Calculated properties

the entrance-channel complex of the gas-phase Sc(CH3O)2Cl + CH3OH → Sc(CH3O)3 + HCl protolysis (spin-zero state) was studied in ωB97M-V//ωB97X-D3(BJ) (remark: not checked against measurements), where its enthalpy relative to the separated reactants at 298 K equals -107.8 kJ mol⁻¹. interstitial H in amorphous In-Ga-Zn oxide (In:Ga:Zn = 1:4:1) (174-atom sample no. 5) was studied in DD-PBE0 + transition-state theory with r2SCAN prefactors (remark: a learned potential made the glass; the activation energy is too high, to judge by measurements), where its base-10 logarithm of the defect diffusivity in cm²/s at 300 °C, Fermi energy at the conduction band edge, with trapping at charge -1 equals -13.7. Within optB88-vdW//rev-vdW-DF2, the reaction Si2Cl6* → SiCl2SiCl3* + Cl* on Ni/Si-terminated NiSi(111) precovered with 0.6 iPr-dad per nm² (1.54 nm² cell, iPr-dad: 1,4-diisopropyl-1,4-diazabutadiene) (remark: the same calculation in rev-vdW-DF2 missed its lab check on clean surfaces' barriers) is found to have an intrinsic activation energy of the surface step, from the adsorbed reactant of 0.58 eV and an ETS relative to the gas-phase reactant of -0.30 eV. Within r2SCAN molecular dynamics, one impact of a neutral 25 eV Ar atom on hydroxylated m-HfO2 (-111) bearing 2.3 on-top OH/nm² and 2.3 bridge-bonded OH/nm² (normal incidence aimed 0.89 Å from one O and 1.97 Å from another, these lying 1.8 Å and 1.3 Å below the top respectively, slab at 0 K) (remark: not checked against measurements; the total energy wasn't well conserved; one trajectory, not a mean) is found to have a KE of reflected Ar of 2.92 eV and a scattered Ar energy normalized to its incident energy of 11.7 %. GaN with dual cation substitution by Be (16.7%) and Zr (16.7%) in the layered-hexagonal (h-BN-type) phase, layers held planar (relaxed lattice parameters and positions (zero stress), one Ga32Be8Zr8N48 SQS, no configurational averaging) was studied in r2SCAN+rVV10, where its mean net Bader charge of Ga equals 1.67 e, its mean net Bader charge of Be equals 1.74 e, its mean net Bader charge of Zr equals 2.31 e and its mean net Bader charge of N equals -1.79 e. Within RPBE on r2SCAN geometries, a Cr-on-Si substitution (CrSi) in TaSi2 (P6222) is found to have an atomic magnetic moment of chromium of 2.48 Bohr magnetons. A Ga atom (bonded to 4 O; 3.51 Å from the defect) at an O vacancy with two H 3.4 and 5.8 Å away (charge +2; as one H on metal and a hydroxyl; the missing O was bonded to 2 Ga and 1 Zn; the metals nearest to the vacant site are Ga at 1.7 Å, Ga at 2.0 Å, Zn at 2.2 Å, Ga at 3.3 Å and Zn at 3.4 Å) in amorphous gallium zinc oxide with an atomic Ga:Zn ratio of 2:1 was studied in LAK on r2SCAN geometries (remark: such values missed their lab check; a learned potential made the glass; includes a lasting rearrangement of the glass), where its quadrupole interaction constant C_Q of the ⁷¹Ga nucleus equals -22.0 MHz. the step CH3CH2OH* → CH2CH2OH* + H* on DMBD-precovered Ru(0001) (1.3 DMBD/nm²) (1.59 nm² cell, dmbd: 2,3-dimethylbutadiene) was studied in r2SCAN+rVV10//rev-vdW-DF2 (remark: the same calculation in rev-vdW-DF2 missed its lab check on clean surfaces' barriers), where its intrinsic activation energy of the surface step, from the adsorbed reactant equals 0.67 eV and its reverse activation barrier from the separately adsorbed products equals 0.82 eV. Within G0W0@ωB97X-D3(BJ)//ωB97X-D3(BJ), gaseous CHF2Cl (name: chlorodifluoromethane) (remark: not checked against measurements) is found to have an ionisation energy of occupied level 9, counted from the highest, degenerate levels grouped of 20.2 eV, an ionisation energy of occupied level 10, counted from the highest, degenerate levels grouped of 23.4 eV, an ionisation energy of occupied level 11, counted from the highest, degenerate levels grouped of 27.0 eV, an ionisation energy of occupied level 12, counted from the highest, degenerate levels grouped of 38.5 eV and an ionisation energy of occupied level 13, counted from the highest, degenerate levels grouped of 40.3 eV. the decomposition of adsorbed CH2N to adsorbed HCN and adsorbed H on aluminum-terminated θ-CuAl2(001) with 8.2 preadsorbed nitrogen atoms per square nanometer (1.46 nm² surface supercell) was studied in rev-vdW-DF2 (remark: this method missed its lab check on clean surfaces' barriers; the surface itself rearranges; the layer rearranges into a higher form than its reference, and a lower one may exist; the layer rearranges into a lower form than its reference; the layer has a lower arrangement that the search missed; the search may have missed a lower arrangement of the layer; may include a further rebuilding of the surface), where its reverse activation barrier from the separately adsorbed products equals 0.43 eV. Within LAK ΔSCF on r2SCAN geometries, an O atom (of a hydroxyl; neighbours Ga at 1.89 Å (which has 5 O), Ga at 2.05 Å (5 O); H at 1.001 Å; 1.0 Å from the defect) at interstitial H (charge +1; as a hydroxyl; nearest metals Ga at 2.4 Å, Ga at 2.4 Å, Zn at 2.6 Å, Zn at 2.7 Å and In at 2.8 Å) in In-Ga-Zn oxide (amorphous, 1:2:1 metal atomic ratio) (remark: a learned potential made the glass; without the cell's charged background, about 0.2 eV higher per unit of positive charge) is found to have an O 1s core-level shift (CLS) from the mean O binding energy in the pristine film of 1.35 eV. Within HSE06 ΔSCF on r2SCAN geometries, a Ga atom (with a share of the trapped electrons; neighbours O at 1.86, 1.88 and 1.90 Å; nearest metal Zn at 2.45 Å; 1.64 Å from the defect) at an O vacancy (charge 0; the missing O was bonded to 1 Ga and 3 Zn; nearest metals Zn at 1.5 Å, Ga at 1.6 Å, Zn at 2.0 Å, Zn at 2.7 Å and Zn at 3.5 Å) in In-Ga-Zn oxide (amorphous, 1:3:6 metal atomic ratio) (remark: not checked against measurements; a learned potential made the glass) is found to have a Ga 2p core-level shift (CLS) from the mean Ga binding energy in the pristine film of -0.62 eV. Within r2SCAN with half a core hole, an O atom (neighbours Ga at 1.90 Å (which has 4 O), Zn at 2.02 Å (4 O), In at 2.13 Å (5 O), In at 2.32 Å (5 O); 1.67 Å from the defect) at an O vacancy (charge +2; the missing O was bonded to 2 In, 1 Ga and 1 Zn; nearest metals Ga at 1.6 Å, Zn at 2.1 Å, In at 2.6 Å, In at 2.8 Å and Zn at 3.4 Å) in In-Ga-Zn oxide (amorphous, 2:1:2 metal atomic ratio) (1 eV broadening, energies calibrated against the measured ZnO peak) (remark: such values missed their lab check; a learned potential made the glass) is found to have an O K-edge onset energy (σ = 0.25 Mb) of 531.91 eV, a center of gravity of the O K-edge absorption from 528 to 548 eV of 538.86 eV, a 1st peak energy in O K-XANES (of 4 peaks) of 534.1 eV, an absorption peak position E_peak at the O K edge (peak 2 of 4) of 538.7 eV, an O K-edge absorption peak energy (3rd of 4 peaks) of 543.8 eV and an O K-edge NEXAFS peak position (4th of 4) of 546.4 eV. Within DFT-r2SCAN, Cl at an interstitial site (Cl_i) in TiAl (P4/mmm) (minimum-energy Cl site, neighbors: 1 Al and 4 Ti, with Al dislodged from host lattice sites) (remark: run without spin, though r2SCAN would give the crystal moments) is found to have a closest Cl-Al contact of 2.14 angstrom, a closest Cl-Ti contact of 2.32 angstrom and an off-center displacement of Cl from the vacancy at the nearest ideal Al site of 1.32 angstrom. An O atom (bonded to 3 In; 3.60 Å from the defect) at interstitial H (charge +1; as a hydroxyl; nearest metals In at 2.4 Å, In at 2.7 Å, In at 2.8 Å, In at 2.9 Å and In at 3.7 Å) in amorphous In2O3 was studied in DFT-r2SCAN (remark: not checked against measurements; a learned potential made the glass; without the cell's charged background, about 0.2 eV higher per unit of positive charge; with the core hole its sign may differ), where its initial-state O 1s core-level shift (CLS) from the mean O binding energy in the defect-free film equals -0.21 eV and its initial-state contribution to the O 1s binding energy shift, referenced to the same atom with no defect present equals 0.04 eV. The etch step *Ni + *Br → NiBr(g) (the Ni is an adatom, and takes Br from the terrace) on NiAl(110) bearing 1.1 Br per nm² on the terrace (surface unit cell of 0.92 nm²) was studied in rev-vdW-DF2//r2SCAN+rVV10 (remark: not checked against measurements; another form of the site takes a further ligand with no barrier), where its barrier height equals 0.03 eV and its transition-state energy relative to the adsorbed products equals 0.39 eV.